DFT results

We ran DFT-LDA on Co4FeNi8 (C2/m) and found that its density of states within about 0.4 eV of the Fermi energy is 1.215 states/eV per atom, its spin polarisation in the vicinity of the Fermi level is -57.20 % and its largest local magnetic moment (spin contribution) is 2.521 μB.